DFT results

Crystal, Symmetry, System, Functional, Result
2H-aluminium phosphide(10-10) surface, -, thickness t = 10.1 Å, LAK, E_vac − E_VBM 6.09 eV
InTi2C MAX phase, -, "magnesium-on-indium substitution (Mg_In), 1-in-8 replacement", PET-OMat-S (machine-learned potential), substitutional energy 0.67 eV
rhombohedral GaInNAs, R3m, -, PET-MAD-S 1.6 (machine-learned potential), C44 34.63 GPa
trigonal CrAgCs2Cl6, P-3m1, "neutral native cesium interstitial (Cs_i), cell size N_atoms = 30", HSE06, calculated widest gap in the density of states around EF 2.693 eV; calculated E_gap (HOMO-LUMO) 2.693 eV; total spin magnetic moment of the cell 10 μ_B; largest atomic spin magnetic moment 3.698 μ_B